| Crystal | Space group | Functional | Remark | Mixing enthalpy with respect to Cm Ga6PAs5 and Cm In6PAs5 [meV atom⁻¹] |
|---|---|---|---|---|
| As5Ga3In3P | P1 | HSE06 | doubtful: it includes the strain energy of another functional's geometry | 21.40 |